DFT results

Q: What does HSE06+D3(BJ) give for TaHf<sub>3</sub>S<sub>2</sub>Te<sub>5</sub>Se [Pm] (+3% biaxial strain in the (010) plane, other dimensions held)?
A: The density of states N(E) averaged over approximately E<sub>F</sub> ± 0.4 eV is 0.300 states/eV per atom, the energy difference ΔE with respect to the unstrained lattice is 12.60 meV/atom and the mean in-plane stress σ<sub>∥</sub> (positive = tensile) is 2.459 GPa.